First-principles data

free-standing (011) slab of polar orthorhombic (Pca21) Hf$_{0.5}$Zr$_{0.5}$O$_{2}$ with 8 cation layers, polar axis c, Hf and Zr in alternate planes, with 1 × (Cl⁻ added on the positive face and H⁺ added on the negative face) per 37 Å² cell; r2SCAN+rVV10 (remark: not checked against measurements); cation layer 1–2 spacing (numbering from the +P face): 1.398 angstrom; cation layer 2–3 spacing (numbering from the +P face): 1.971 angstrom; cation layer 3–4 spacing (numbering from the +P face): 1.723 angstrom; cation layer 4–5 spacing (numbering from the +P face): 1.838 angstrom; cation layer 5–6 spacing (numbering from the +P face): 1.736 angstrom; cation layer 6–7 spacing (numbering from the +P face): 1.876 angstrom
a free-standing (001) film of 6 cation layers cut from polar orthorhombic (Pca21) HfO2, polar axis c, with 1 × (O²⁻ added on the positive face and O²⁻ taken off on the negative face) per 26 Å² cell, faces named by its polarization as cut; r2SCAN+rVV10 (remark: not checked against measurements; the film left that phase as it relaxed, and what it became depends on the search); cation layer 1–2 spacing (numbering from the +P face): 2.634 angstrom; cation layer 2–3 spacing (numbering from the +P face): 2.622 angstrom; cation layer 3–4 spacing (numbering from the +P face): 2.616 angstrom; cation layer 4–5 spacing (numbering from the +P face): 2.622 angstrom; cation layer 5–6 spacing (numbering from the +P face): 2.634 angstrom
free-standing (011) slab of polar orthorhombic (Pca21) ZrO$_{2}$ with 8 cation layers, polar axis c, with 1 × (O replaced by 2 Cl) on each face per 38 Å² cell, faces named by its polarization as cut; r2SCAN+rVV10 (remark: not checked against measurements; the film left that phase as it relaxed, and what it became depends on the search); cation layer 1–2 spacing (numbering from the +P face): 1.526 angstrom; cation layer 2–3 spacing (numbering from the +P face): 1.967 angstrom; cation layer 3–4 spacing (numbering from the +P face): 1.716 angstrom; cation layer 4–5 spacing (numbering from the +P face): 1.872 angstrom; cation layer 5–6 spacing (numbering from the +P face): 1.716 angstrom; cation layer 6–7 spacing (numbering from the +P face): 1.966 angstrom